First-principles data

SevenNet-l3i5 (machine-learned potential) gives CsTlK2S2 (Pmn21) (remark: doubtful: the cell and its end members may not have kept one structure) an energy of mixing from CsKS and TlKS in the Pnma structure of -7.511 meV/atom.